DFT results

Formula & Symmetry & Theory & Remark & E$_f$ [eV per atom] \\
\hline
Ti$_3$C$_2$Ta & P6$_3$/mmc & HSE06 & - & -0.71 \\
AgGaSn$_2$ & P4/mmm & r2SCAN & - & 0.19 \\
LuGaNb2O8 & Cm & r2SCAN+D3(BJ)-ATM & doubtful: it includes the strain energy of another functional's geometry & -2.92 \\
MgZrPdAl & F$\bar{4}$3m & OFR2 & - & -0.48 \\
ordered In$_{0.4}$Al$_{0.6}$As$_{0.6}$Sb$_{0.4}$ & Imm2 & PET-OMat-S (machine-learned potential) & - & -0.25 \\
Ba2ZnGa & P4/mmm & PET-OMat-S (machine-learned potential) & - & -0.24 \\
ZrPdGeSi & Pmn2$_1$ & PBEsol & - & -0.65 \\
AlSBr & C2/m & RPA@r2SCAN & - & -1.44 \\
In$_2$SeBr$_2$Cl$_2$ & Fmmm & MACE-MPA-0 (machine-learned potential) & - & -0.64 \\
CdGePAs & I2$_1$2$_1$2$_1$ & r2SCAN & - & -0.16 \\
Ir2CuZn5 & I4/mmm & MACE-MPA-0 (machine-learned potential) & - & -0.20 \\
NbW$_2$Mo$_5$ & I4/mmm & HSE06 & doubtful: it includes the strain energy of another functional's geometry & -0.07 \\
Ni2ScGe2 & I4/mmm & MACE-MPA-0 (machine-learned potential) & - & -0.59 \\
TiNb$_2$C$_2$ & R$\bar{3}$m & HSE06 & doubtful: it includes the strain energy of another functional's geometry & -0.83 \\
Zr2V3Cr & R-3m & RPA@r2SCAN & - & -0.01 \\
Ge$_2$N$_2$O & Cmc2$_1$ & LDA & - & -0.79 \\
Ti$_3$Ru$_2$Ga & P4/mmm & vdW-DF-cx & - & -0.63 \\
Fe$_3$Al$_2$Sn & P$\bar{3}$m1 & PET-OMat-S (machine-learned potential) & - & -0.11 \\
Ti2NbZn & I4/mmm & vdW-DF2 & - & -0.04 \\
In$_2$Ga$_5$P$_3$Bi$_4$ & R3m & r2SCAN & - & -0.13 \\
potassium hexafluorotantalate & P4$_2$/mcm & BLYP & doubtful: it includes the strain energy of another functional's geometry & -3.34 \\
ScAgSi & P$\bar{6}$m2 & vdW-DF3-opt1 & - & -0.49 \\
CuPt$_4$Al$_5$ & P4/m & PBEsol & - & -0.82 \\
Ti3C2 & P-3m1 & PET-MAD-S 1.6 (machine-learned potential) & - & -0.91 \\